Computed values

According to DFT (r2SCAN), an In atom (bonded to 5 O; 2.80 Å from the defect) at interstitial H (charge -1; as a hydroxyl; nearest metals In at 2.5 Å, Ga at 2.6 Å, In at 2.8 Å, In at 2.8 Å and Zn at 2.9 Å) in amorphous InGaZnO4 of low density (5.53 g/cm³) (remark: not checked against measurements; a learned potential made the glass; it may ionize in a larger cell; metals trap two of the electrons, and in HSE06 such forms are almost never as stable as charge +1; without the cell's charged background, about 0.2 eV higher per unit of positive charge; with the core hole its sign may differ) has an initial-state In 1s binding-energy shift (relative to its element's mean in the defect-free film) of 0.03 eV and an initial-state In 1s binding-energy shift (relative to the same atom without the defect) of -0.10 eV.